Computed values

Task: estimate the DFT (PBEsol) result for neutral V(La) (site 1 of 2) in tetragonal La8Ge5As (I-4, No. 82) (28-atom cell).
Answer: near-Fermi-level density of states (DOS, window half-width ≈ 0.4 eV) 0.651 states/eV per atom

Task: estimate the HSE06 hybrid DFT result for the (001) surface of PtCu4 (I4/m) (3.7 Å film) (remark: doubtful: it includes the strain energy of another functional's geometry).
Answer: surface energy 1.5 J/m²

Task: estimate the DFT (PBEsol) result for the (101) face of tetragonal Ti5GaSb2 (I4/mcm, No. 140) (6.9 Å film).
Answer: surface energy 1.8 J/m²

Q: What does PET-OMat-S (machine-learned potential) give for Ta4Mo3WN4 (I4mm)?
A: The heat of formation is -0.8 eV atom⁻¹.